DFT (r2SCAN) run on KTlOs2O8 (C2/m) finished: formation energy from the elements = -1.15 eV atom⁻¹
DFT (r2SCAN) run on Ga4Ir5V (P4/mmm, no. 123) finished: formation energy from the elements = -0.46 eV atom⁻¹
r2SCAN+rVV10 run on P2S6Zr (R3, no. 146) finished: formation energy from the elements = -0.78 eV atom⁻¹
DFT (r2SCAN) run on Li2SO4 (Cmcm) finished: formation energy from the elements = -2.01 eV atom⁻¹; vs experiment: Li2SO4 (β, P21/c): formation enthalpy -343.33 kcal/mol, or -2.1269 eV/atom
r2SCAN+rVV10 run on calomel (ClHg) finished: formation energy from the elements = -0.74 eV atom⁻¹; vs experiment: formation enthalpy -63.32 kcal/mol for Hg2Cl2 (298.15 K)
DFT (r2SCAN) run on Cr2Na2Se6Si (C2/m, no. 12) finished: formation energy from the elements = -0.92 eV atom⁻¹
DFT (r2SCAN) run on PdPt2Ti (P4/mmm, no. 123) finished: formation energy from the elements = -0.85 eV atom⁻¹
DFT (r2SCAN) run on LaMgPd (P-62m, no. 189) finished: formation energy from the elements = -0.66 eV atom⁻¹
DFT (r2SCAN) run on LaSi3Ti (P63/mmc, no. 194) finished: formation energy from the elements = -0.72 eV atom⁻¹
DFT (r2SCAN) run on Al6Ni (Cmcm, no. 63) finished: formation energy from the elements = -0.15 eV atom⁻¹
r2SCAN+rVV10 run on AsBr3Tl (C2/m, no. 12) finished: formation energy from the elements = -0.57 eV atom⁻¹
DFT (r2SCAN) run on C2GeMg3Ni9 (P-3m1, no. 164) finished: formation energy from the elements = -0.14 eV atom⁻¹